{"compound": "CoSi", "space_group": "P2₁3", "system": "rhodium atom occupying a silicon lattice site (Rh_{Si})", "method": "r²SCAN", "remark": "not checked against measurements; it's magnetic in only some functionals", "formation energy relative to that of Rh's most stable site (extreme Co-rich limit, where a native defect costs no energy) [eV]": 0.76, "formation energy relative to that of Rh's most stable site (extreme Si-rich limit, where a native defect costs no energy) [eV]": 4.12, "formation energy relative to that of Rh's most stable site (chemical potentials midway between their two extremes) [eV]": 2.44}
{"compound": "CoSi2", "space_group": "Fm-3m", "system": "Rh on Si's site", "method": "RPBE", "remark": "not checked against measurements", "formation energy relative to that of Rh's most stable site (extreme Co-rich limit, where a native defect costs no energy) [eV]": 1.04, "formation energy relative to that of Rh's most stable site (extreme Si-rich limit, where a native defect costs no energy) [eV]": 2.40, "formation energy relative to that of Rh's most stable site (chemical potentials midway between their two extremes) [eV]": 1.72}
{"compound": "NiSi", "space_group": "Pnma", "system": "rhodium atom occupying a silicon lattice site (Rh_{Si})", "method": "PBEsol", "remark": "not checked against measurements", "formation energy relative to that of Rh's most stable site (extreme Ni-rich limit, where a native defect costs no energy) [eV]": 0.95, "formation energy relative to that of Rh's most stable site (extreme Si-rich limit, where a native defect costs no energy) [eV]": 5.08, "formation energy relative to that of Rh's most stable site (chemical potentials midway between their two extremes) [eV]": 3.02}